Computed values

the gas-phase addition WO2Cl2 + N2H4 → WO(NH2NH)(OH)Cl2 by ωB97X-D3(BJ) -> 298 K reaction entropy at 1 bar -174.5 J/(mol K), zero-point energy correction to the reaction enthalpy 5.2 kJ mol⁻¹
bis(1-dimethylamino-2-methyl-2-propoxo)germanium adsorbed on hydroxylated α-Al2O3(0001), with 15.3 bridging OH per nm², intact molecule, surface coverage 0.73 nm^-2 by rev-vdW-DF2//r²SCAN+rVV10 (remark: not checked against measurements) -> ΔE_ads (negative means binding) -1.11 eV
dissociation step *CHNH2 → *NH2 + *CH on the (111) facet of Pt by optB88-vdW//rev-vdW-DF2 (remark: the same calculation in rev-vdW-DF2 missed its lab check) -> reaction barrier measured from the adsorbed reactant 1.23 eV
ZrO2:Si (Pca2₁, Si on 6.25% of cation sites), σ = 0, Zr30Si2O64 SQS (one configuration), homogeneous P reversal through Pbcm, O anions traversing the metal planes by HSE06 on r²SCAN+rVV10 geometries (remark: not checked against measurements) -> energy barrier for polarization reversal 198.9 meV per formula unit
reaction IrO(chd)* → Ir(chd)* + O* on Ir(111), chd: 1,3-cyclohexadiene by rev-vdW-DF2 -> r(Ir···O) of the scissile bond in the transition structure 2.39 Å, TS imaginary mode frequency with a frozen slab (absolute value) 123 cm^-1, q_ads(TS), net Bader charge -0.35 e, ΔE_ZPE‡ for the forward reaction 0.01 eV
dissociative ionization of gaseous SnH3F into SnH2F + H⁺ + 2 e⁻ by electron impact by CCSD(T)//ωB97X-D3(BJ) (remark: not checked against measurements) -> thermochemical onset at 0 K 16.81 eV
the gas-phase dissociation HfCl⁺ → Hf⁺ + Cl by ωB97M-V//ωB97X-D3(BJ) (remark: not checked against measurements; includes a large, rough spin-orbit shift; spin-contaminated; an atom's spin-orbit lowering may be too small) -> energy change on dissociation at 0 K 4.55 eV
Zr_W point defect in suspended monolayer 2H-WSe2 by hybrid DFT (HSE06) (remark: such sites, shapes and spins missed their lab check) -> separation between the Zr atom and its closest neighbour, Se, for q = +1 2.64 Å, Bader charge of the Zr atom in charge state +1 1.82 e, separation between the Zr atom and its closest neighbour, Se, for q = 0 2.62 Å, Bader charge of the Zr atom in charge state 0 1.80 e, total magnetic moment (spin only) in charge state -1 1 Bohr magnetons, separation between the Zr atom and its closest neighbour, Se, for q = -1 2.60 Å